Simulation summary

Be3TiN3 in P-6m2 by r2SCAN+rVV10 (remark: the magnetic order is undecided) → largest atomic moment 0.55 μB, magnetisation 0.21 T, size of the spin polarisation at Fermi level 58 %, lead of parallel spins over the best other order 1 meV per magnetic atom
URhC$_2$ in Pmmn by r2SCAN → largest atomic moment 1.35 μB, magnetisation 0.00 T, size of the spin polarisation at Fermi level 0.0 %, lead of parallel spins over the best other order -15.7 meV per magnetic atom
MoAl$_3$ in Immm by r2SCAN → largest atomic moment 0.52 μB, magnetisation 0.00 T, size of the spin polarisation at Fermi level 0.0 %, lead of parallel spins over the best other order -14 meV per magnetic atom
Mn2RuRh in Fm-3m by r2SCAN → largest atomic moment 3.63 μB, magnetisation 0.00 T, size of the spin polarisation at Fermi level 0.0 %, lead of parallel spins over the best other order -13 meV per magnetic atom
MnAlSi in Fdd2 by r2SCAN → largest atomic moment 1.69 μB, magnetisation 0.00 T, lead of parallel spins over the best other order -247 meV per magnetic atom
Ba2Y5Mg6 in P4/mmm by r2SCAN (remark: the magnetic order is undecided) → largest atomic moment 0.14 μB, magnetisation 0.02 T, size of the spin polarisation at Fermi level 3 %, lead of parallel spins over the best other order 3 meV per magnetic atom
SCOC in I4/mmm by r2SCAN → largest atomic moment 0.50 μB, magnetisation 0.00 T, lead of parallel spins over the best other order -79 meV per magnetic atom [measured: ordered moment = 0.34 μB (for Cu, neutron scattering)]
CaMgTa$_2$O$_6$ in R3 by r2SCAN → largest atomic moment 0.44 μB, magnetisation 0.20 T, size of the spin polarisation at Fermi level 100 %, lead of parallel spins over the best other order 23 meV per magnetic atom